DFT results

* TiGeSi (110) [F222], thickness t = 6.4 Å: GGA-PBE specific surface energy 1.51 J/m2
* hafnium oxysulfide (HfOS) [P2_13], neutral v_Hf, relative to the pure elements, supercell of 24 atoms: MACE-MPA-0 (machine-learned potential) defect formation enthalpy ΔHf 8.80 eV
* NbSiC2 [P3m1], Mo_Nb (site 2 of 2), 1 of 8 replaced: GGA-PBE electronic DOS in a window of about ±0.4 eV centered on the Fermi energy 0.324 states/eV per atom
* hexagonal vanadium disilicide: GGA-PBEsol unit-cell parameter a 4.523 angstrom, c 6.316 angstrom, density 4.768 g/cm³, mean nearest-neighbor separation 2.470 angstrom, smallest interatomic separation 2.463 angstrom; vs experiment: a = 4.562, c = 6.359 Å (hexagonal, CrSi2 type), density 4.71 g/cm³ (CrSi2 type, X-ray density)
* ferroelectric LiTaO3 [R3c], (11-20) surface, 5.1 Å film: GGA-PBE E_vac − E_CBM 2.36 eV
* Fe3Ni2 [R-3m]: PET-OMat-S (machine-learned potential) enthalpy of formation 0.05 eV/atom
* orthorhombic tungsten phosphide (100), thickness t = 11.4 Å: vdW-DF-C09 work function Φ 4.96 eV
* Sc5InN6 (100) [C2/m], thickness t = 9.6 Å: GGA-PBE theoretical minimum direct energy gap 0.857 eV
* HfAlN2 [P-3m1]: GGA-PBE unit-cell parameter a 2.995 angstrom, c 5.351 angstrom, density 9.325 g/cm³, mean nearest-neighbor separation 2.141 angstrom, mean separation ⟨d⟩ between hafnium and its 6 closest neighbors 2.288 angstrom
* stishovite (silica) [P4_2/mnm], (001) slab, thickness t = 5.4 Å: r2SCAN+D4 E_vac − E_CBM 3.41 eV; vs experiment: SiO2 (amorphous): electron affinity 0.9 eV (298 K)
* Co2NiSi6 [P-3m1]: GGA-PBEsol enthalpy of formation -0.55 eV/atom
* Nb2N3 (10-10) [P-3m1], thickness t = 10.4 Å: rev-vdW-DF2 electronic DOS in a window of about ±0.2 eV centered on the Fermi energy 0.313 states/eV per atom
* Bi3SbTe6 [Cm], 2D form, 1-layer: r2SCAN+D4 E_vac − E_VBM 5.43 eV
* galena (PbS) [Fm-3m], (110) surface, 4.2 Å film: HSE theoretical band gap 2.46 eV; vs experiment: bulk PbS (Fm-3m): band gap 0.41 eV (direct)
* GeSi5N8 [I-4], C substituting for N (next to 1 Ge and 2 Si), 1 in 16: GGA-PBEsol net μ_spin per cell 1 μB, maximum site-projected spin moment 0.347 μB
* K3P [P63/mmc], (0001) surface, 10.1 Å film: GGA-PBE E_vac − E_CBM 1.84 eV